Crystal & Space group & System & Method & Result \\
\hline
V$_{2}$Zn$_{5}$Fe & C222 & - & r²SCAN & spin polarisation near the Fermi level 39.41 % \\
NbMoSe3Te & P3m1 & - & r²SCAN+rVV10 & spin polarisation near the Fermi level -20.92 % \\
VF$_{2}$Cl$_{2}$ & P2/c & at 3 gigapascals & rVV10 & spin polarisation near the Fermi level 100 %; largest atomic spin magnetic moment 0.864 μ_B \\
Co$_{6}$ZnGaSn$_{4}$ & P6/mmm & cell parameters taken from Co$_{6}$ZnGaGe$_{4}$ & HSE & spin polarisation near the Fermi level -27.26 % \\